| Compound | Functional | Shortest bond from adsorbate Zr to surface Si [Å] | Shortest bond from adsorbate C to surface Si [Å] | Shortest bond from adsorbate C to surface Zr [Å] | Longest Zr-C bond length within the adsorbate [Å] | Zr-H bond length within the adsorbate [Å] | Longest C-C bond length within the adsorbate [Å] |
|---|---|---|---|---|---|---|---|
| Zr(CH3)Cp2 adsorbed on Si-terminated ZrSi2(021) (axes c < a < b) | rev-vdW-DF2 | 2.91 | 1.96 | 2.81 | 2.82 | 2.20 | 1.42 |